{"formula": "vacancy-ordered double perovskite cesium hexachlorotitanate", "xc": "r2SCAN", "calculated minimum direct energy gap [eV]": 2.714}
{"formula": "C6Si5Sn", "sg": "No. 156", "case": "under uniaxial strain of -3% in the [1-100] direction", "xc": "GLLB-SC", "effective mass of electrons [m0]": 0.44}
{"formula": "TiPt2S2Se4", "case": "sheet, +2% uniaxial strain along a shortest lattice vector, other dimensions held", "xc": "LDA", "remark": "doubtful: the k-points may have missed a band edge, or a crossing of bands", "effective mass of electrons [m0]": 1.07}
{"formula": "Mn2Ag5O6", "sg": "P-31m", "xc": "PBE+U", "maximum site-projected spin moment [μB]": 3.880}